Within LAK ΔSCF on r2SCAN geometries, an added F atom (bonded to 1 Al at 1.95 Å and 2 Hf at 2.28 to 2.30 Å; 1.8 Å into the amorphous HfO2 from the electrode's outer plane) at F on O's site (1.8 Å into the amorphous HfO2 from the electrode's outer plane) in a stack of Ti3AlC(001)/a-HfO2/Ti3AlC(001) stack (remark: atoms' shifts narrowly missed their lab check; one small model of the interface; the stack's own moments are left out; the oxide's binding energies are probably too high) is found to have a F 1s XPS peak position in binding energy (E_F = 0, calibrated to one measured peak) of 686.77 eV.
An F atom (bonded to Zn of the surface) of reacted ClF3 (split into ClF2 (on O and Zn) and F (on Zn)) on fluorinated ZnO(10-10) surface of wurtzite, 11.9 F per nm² (areal coverage of 0.75 per square nanometer) was studied in r2SCAN ΔSCF on r2SCAN+rVV10 geometries (remark: its lab check passed, but had no case like this; the surface is metastable, as it has a lower form; other products may be lower), where its F 1s core ionization energy (relative to the vacuum level of the surface with no adsorbate, calibrated using one experimental peak) equals 690.14 eV.
Within PBEsol ΔSCF on r2SCAN+rVV10 geometries, an F atom (bonded to Si; F-Si 1.64 Å) of intact adsorbed SiF4 on hydroxylated monoclinic HfO2(001), with 7.6 bridging OH per nm² (coverage 0.95 per nm²) (remark: its lab check passed, but had no case like this) is found to have a F 1s core ionization energy (relative to the vacuum level of the surface with no adsorbate, calibrated using one experimental peak) of 690.62 eV.
Within PBEsol ΔSCF on r2SCAN+rVV10 geometries, a surface F atom (bonded to Al, and to Si of the adsorbate; 0.1 Å above the adsorbate-free surface's top heavy atom) beside reacted SiMe3Cl (split into C3H9Si (on F) and Cl (on Al)) on AlN(0001) with 75% F coverage relative to the top-layer Al sites (areal coverage of 1.00 per square nanometer) (remark: its lab check passed, but had no case like this; the slab has an unscreened polarization field; the slab's own field lowers the top's lines by roughly 0.55 eV against the substrate's; other products may be lower) is found to have a F 1s core ionization energy (relative to the vacuum level of the surface with no adsorbate, calibrated using one experimental peak) of 693.07 eV.
An F atom (bonded to Mo; F-Mo 1.86 Å; one of 2 alike) of intact adsorbed MoF6 on bare Al(111) (coverage 0.91 per nm²) was studied in PBEsol ΔSCF on r2SCAN+rVV10 geometries (remark: its lab check passed, but had no case like this; at best metastable, as a reacted form is lower; a charge-transfer final state, so the main line may lie higher), where its BE(F 1s) relative to the Fermi edge with single-line experimental calibration equals 683.83 eV.
Within r2SCAN ΔSCF on HSE06 geometries, an added F atom (bonded to 3 Al at 1.77 to 1.95 Å; 0.5 Å into the amorphous Al2O3 from the interface) at an O vacancy with added 2 F (charge 0; 0.9 Å into the amorphous Al2O3 from the interface) in a stack of amorphous Al2O3 film on a β-Ga2O3(-201) substrate (remark: atoms' shifts narrowly missed their lab check; one small model of the interface; the glass has partly ordered) is found to have a core-level F 1s binding energy (from the valence band maximum of β-Ga2O3, calibrated to one measured line) of 684.74 eV.
Within r2SCAN ΔSCF on r2SCAN+rVV10 geometries, an F atom (bonded to Si of the surface; one of 3 alike) of reacted NF3 (split into N (on Si) and 3 × F (on Si)) on F-terminated Si(100)-(2×1) (one F per dimer atom) (areal coverage of 0.85 per square nanometer) (remark: other products may be lower) is found to have a F 1s core ionization energy (relative to the vacuum level of the surface with no adsorbate, calibrated using one experimental peak) of 693.09 eV.
An added F atom (bonded to 2 Al at 1.82 to 1.88 Å with an angle of 166°; 2.9 Å into the amorphous Al2O3 from the interface) at an O vacancy with added 2 F (charge 0; 2.3 Å into the amorphous Al2O3 from the interface) in a stack of a-Al2O3 on a-InGaZnO4 was studied in HSE06 ΔSCF (remark: atoms' shifts narrowly missed their lab check; one small model of the interface), where its core-level F 1s binding energy (on a scale that puts the mean O 1s line of the amorphous Al2O3 at 531 eV, calibrated to one measured line of each element) equals 685.97 eV.